Computed values

monoclinic In$_{3}$Al$_{2}$N$_{3}$P$_{2}$ in Cm, No. 8, (010) facet, d$_{slab}$ = 7.2 Å by PET-MAD-S 1.6 (machine-learned potential) → surface energy γ 0.88 J m-2
MnFeAl2 in Cmcm, neutral Mn vacancy, 32-atom cell by GGA-PBEsol (remark: doubtful: the result may have an error that comes from the set-up or the analysis) → mean outward relaxation of the nearest neighbours around the defect -0.027 Å